optB88-vdW//rev-vdW-DF2 predicts that an adlayer of atomic Cl on Si-terminated TiSi(210) (axes b < c < a) (0.97 nm² cell) (remark: not checked against measurements; at best metastable in rev-vdW-DF2; may be far too high, as forms that rebuild the surface were set aside) has an average formation energy per adsorbed species at 13.3 per square nanometre, relative to Cl2 in the gas phase of -1.33 eV.
rev-vdW-DF2 predicts that an adlayer of OH on Al/Ir-terminated IrAl(110) (1.02 nm² cell) (remark: not checked against measurements; the surface itself rearranges) has an average formation energy per adsorbate with respect to H2O and H2 gases, 11.7 adsorbates/nm² of -0.66 eV, an average formation energy per adsorbate with respect to H2O and H2 gases, 13.7 adsorbates/nm² of -0.63 eV and an average formation energy per adsorbate with respect to H2O and H2 gases, 15.6 adsorbates/nm² of -0.57 eV.
optB88-vdW//rev-vdW-DF2 gives the (112) facet of tetragonal MoSi2, Si-terminated, with adsorbed CH (1.24 nm² cell) (remark: not checked against measurements; the surface itself rearranges; at best metastable in rev-vdW-DF2) an average formation energy per adsorbate with respect to CH4 and H2 gases, 11.3 adsorbates/nm² of 1.42 eV.
optB88-vdW//rev-vdW-DF2 gives HCOO adsorbed on Mo(321) (1.11 nm² cell) (remark: a forced packing, past saturation) an average formation energy per adsorbate at a coverage of 12.6 nm⁻², relative to gas-phase H2O, CH4 and H2 of 0.85 eV.
RPBE//rev-vdW-DF2 gives an adlayer of SiH on Si-terminated Mo5Si3(110) (1.01 nm² cell) (remark: not checked against measurements; at best metastable in rev-vdW-DF2) an average formation energy per adsorbate with respect to SiH4 and H2 gases, 17.9 adsorbates/nm² of 0.59 eV.
r2SCAN+rVV10//rev-vdW-DF2 gives an adlayer of CN on the Si termination of CoSi2(111) (1.12 nm² cell) (remark: not checked against measurements; at best metastable in rev-vdW-DF2) an average formation energy per adsorbate at a coverage of 9.9 nm⁻², relative to gas-phase CH4, NH3 and H2 of 2.96 eV.
optB88-vdW//rev-vdW-DF2 gives layer of I adatoms on the (0001) surface of Ti5Si3 with mixed Si-Ti termination (1.44 nm² cell) (remark: not checked against measurements; the program warned about an electronic state) an average formation energy per adsorbed species at 0.7 per square nanometre, relative to I2 in the gas phase of -2.93 eV and an average formation energy per adsorbed species at 1.4 per square nanometre, relative to I2 in the gas phase of -2.94 eV.
r2SCAN+rVV10//rev-vdW-DF2 predicts that the SiCl-covered Si-terminated HfSi(210) surface (cell axes b < c < a) (1.07 nm² cell) (remark: not checked against measurements; lies above a mixture of thinner and denser layers in rev-vdW-DF2) has an average formation energy per adsorbate at a coverage of 5.6 nm⁻², relative to gas-phase SiH4, HCl and H2 of -1.27 eV.